DFT results

We ran GGA-PBE on Ba3Al3Si2GeH3 [#146] and found that its average electron effective mass is 0.26 mₑ. When alpha-MgH2 [P42/mnm] (+1% uniaxial strain along [110]) is calculated with SCAN, the calculated smallest valence-to-conduction band gap at the same k-point is 5.174 eV.